r2SCAN + SOC run on tetragonal K₂OsO₂Br₄ (I4/mmm) finished: spin splitting ΔE_VB = 0.00 meV, valence-band spin-splitting strength α_v = 0.00 eV Å, CB spin splitting = 0.00 meV, linear spin-splitting coefficient of the conduction band = 0.00 eV Å
r2SCAN run on ScMoO4Cl (P4/nmm) finished: energy separation between the two highest valence bands = 0.00 eV
r2SCAN run on cubic Nb₁₅Rh (Pm3̄m) finished: G = 47.6 GPa, Young's modulus E = 132 GPa, Poisson's ratio σ = 0.38, D_calc = 8.79 g cm⁻³, bulk modulus −V(∂P/∂V) = 183 GPa, A^U = 0.76
r2SCAN run on monoclinic Ti₆BN₃ (P2₁/m) finished: occupation n_3d per Ti atom = 2.7, centre of gravity of the occupied Ti 3d states with respect to the Fermi energy = -2.29 eV, occupation n_2p per B atom = 2.7, centre of gravity of the occupied B 2p states with respect to the Fermi energy = -2.43 eV, occupation n_2p per N atom = 4.1, centre of gravity of the occupied N 2p states with respect to the Fermi energy = -5.15 eV
r2SCAN shifted to the HSE06 gap + SOC run on monoclinic Ca₂YAgTe₄ (P2/m) finished: refractive index at 589 nm for light polarized at 45° to a = 3.07, refractive index at 589 nm for light polarized along b = 3.10, principal index of refraction at λ = 589 nm with vibration direction 26° from c = 3.19
r2SCAN+rVV10 shifted to the HSE06 gap run on orthorhombic Cs₂PtCl₃F (Amm2) finished: direct optical absorption onset E_onset at 1 μm⁻¹ = 5.53 eV, calculated blueshift of the absorption onset from the bandgap = 1.81 eV, direct optical absorption onset E_onset at 10 μm⁻¹ = 5.68 eV, α at 589 nm (direct transitions only) = 0.00 per μm, ideal solar cell efficiency η (thickness L = 0.5 μm, direct absorption) = 0.0 %
r2SCAN+rVV10 run on trigonal CsRb₃K₂Bi₂ (P3m1) finished: electron effective mass in the ab plane = 0.15 mₑ, c-axis electron effective mass = 0.12 mₑ
r2SCAN run on Sr2Rh4ZnSn3 (P-4m2) finished: resistivity × MFP, worst axis = 29.1 ×10⁻¹⁶ Ω m²
r2SCAN run on Rb2SF6 (Fm-3m) finished: distance between the nearest sulfur and fluorine atoms = 1.86 angstrom, distance between the nearest rubidium and fluorine atoms = 3.02 angstrom
r2SCAN run on cubic Er₃Ni₆Ga₂ (Im3̄m) finished: second-order elastic constant C11 = 176 GPa, second-order elastic constant C12 = 86.2 GPa, second-order elastic constant C44 = 75.3 GPa
r2SCAN+rVV10 run on orthorhombic Sn₂(BF₄)F₃ (Pnma) finished: density of states effective mass for electrons = 1.2 mₑ, N_C (300 K) = 3.4e+19 cm^-3, spacing of the two lowest CBs = 0.04 eV, effective mass (holes) = 7.8 mₑ, hole DOS mass m_dh = 9.0 mₑ, valence band effective density of states N_v at 300 K = 6.8e+20 cm^-3
r2SCAN+U run on triclinic Fe₂TiV₃(PO₄)₆ (P1) finished: distance between the nearest phosphorus and oxygen atoms = 1.49 angstrom, distance between the nearest vanadium and oxygen atoms = 1.84 angstrom, distance between the nearest titanium and oxygen atoms = 1.87 angstrom, distance between the nearest iron and oxygen atoms = 2.13 angstrom
r2SCAN run on orthorhombic MgNbZnIn (Pmmm) finished: σ_abs/V for a small spherical nanoparticle in water at λ = 400–700 nm = 13 μm²/μm³, σ_abs/V for a small spherical nanoparticle in water at λ = 700–1350 nm = 5.3 μm²/μm³
r2SCAN run on tetragonal NiIr₈ (I4/mmm) finished: mean Bader charge on nickel atoms = 0.32 e, mean Bader charge on iridium atoms = -0.04 e
r2SCAN run on tetragonal V₃Cr₂Fe (P4/mmm) finished: fractional change in magnetic moment per fractional change in volume = 3.12, bulk modulus −V(∂P/∂V) = 134 GPa
r2SCAN run on tetragonal ZrCoRu₂B (P4/mmm), 99Ru Mössbauer spectrum finished: Ru Mössbauer isomer shift with respect to ruthenium metal = -0.18 mm/s, quadrupole coupling eQV_zz at the Ru site = -0.68 mm/s, electric field gradient V_zz at Ru = -8.79 ×10²¹ V/m², quadrupole asymmetry parameter for ruthenium = 0.84